MACE-MPA-0 (machine-learned potential) predicts that TiV2Co in #71 has a formation energy per atom of -0.15 eV atom⁻¹.
SevenNet-l3i5 (machine-learned potential) predicts that YIn2AlN4 in P4/mmm has a formation energy per atom of -0.36 eV atom⁻¹.
HSE12s gives PdAl2 in #225 (ε_biax = -1.5% in the (110) plane) an electronic density of states near the Fermi level (within about 0.2 eV) of 0.326 states/eV per atom, a mean Fermi velocity ⟨v_F⟩ of 12.37 10⁵ m/s, an energy relative to the unstrained structure of 4.898 meV atom⁻¹ and a half-trace of the in-plane stress tensor (compression negative) of -2.993 GPa.
r2SCAN predicts that Rb3KCa2Pb2 in #6 (ε_biax = +1% in the (100) plane) has a cell parameter a of 7.437 Å, a lattice parameter b of 7.578 Å, a c lattice constant of 7.665 Å, a mass density of 3.109 g/cm^3, a mean nearest-neighbour distance of 3.540 Å and a min. Rb–1NN distance of 3.937 Å.
PET-OMat-S (machine-learned potential) gives PtCo3Al4 in P4/mmm a single-crystal elastic constant C44 of 110.0 GPa, a Poisson's ratio (Hill) of 0.286, a longitudinal sound velocity v_l (polycrystalline) of 6.061 km/s, a polycrystalline transverse sound velocity of 3.316 km/s and a Debye temperature (elastic) of 475.8 K.
OFR2 predicts that orthorhombic strontium molybdenum trioxide has an atomic volume of 12.4 Å³/atom.
r2SCAN0 predicts that VGaF3 in #221 (ε_biax = -2% in the (001) plane) has an atomic volume of 13.5 Å³/atom.
r2SCAN+D3(BJ) predicts that Ga8TeSe4S3 in #156 (-2.4% equibiaxial strain in (0001), other strain components zero) has a computed band gap E_g of 0.38 eV.